Computed values

compound & case & method & remark & quadrupole coupling C_Q of ⁷¹Ga [MHz] & field-gradient asymmetry η \\
\hline
amorphous InGaZnO4 & Ga atom (with a share of the trapped electrons; neighbours O at 1.88, 1.99, 2.09 and 2.11 Å; nearest metal Zn at 2.41 Å; 4.67 Å from the defect) at interstitial H (charge -1; as a hydroxyl; nearest metals Zn at 2.5 Å, Zn at 2.6 Å, In at 2.6 Å, In at 2.8 Å and Ga at 2.9 Å) & LAK on r2SCAN geometries & such values missed their lab check; a learned potential made the glass; metals trap two of the electrons, and in HSE06 such forms are almost never as stable as charge +1; includes a lasting rearrangement of the glass & -25.3 & 0.21 \\